When H₄K₂Mg in I4/mmm is calculated with DD-r²SCANH, the Eg^dir − Eg (DD-r2SCANH) is 0.39 eV.